Simulation summary

one additional F atom incorporated in an amorphous Ir45Ta55 matrix, in one cell, at the highest saddle of the easiest endless path, with nearby atoms Ta 2.06, Ta 2.07, Ta 2.10, Ta 2.43 Å away by DFT (r2SCAN) (remark: a learned potential made the glass) → imaginary vibrational frequency of F in the fixed host (lowest of three modes) 47 cm⁻¹, vibrational frequency of F in the fixed host (middle of three modes) 473 cm⁻¹, vibrational frequency of F in the fixed host (highest of three modes) 519 cm⁻¹
one additional F atom incorporated in an amorphous Cu50Ta50 matrix, in one cell, at the highest saddle of the easiest endless path, with nearby atoms Cu 2.05, Ta 2.06, Cu 2.38 Å away by DFT (r2SCAN) (remark: a learned potential made the glass) → imaginary vibrational frequency of F in the fixed host (lowest of three modes) 119 cm⁻¹, vibrational frequency of F in the fixed host (middle of three modes) 196 cm⁻¹, vibrational frequency of F in the fixed host (highest of three modes) 398 cm⁻¹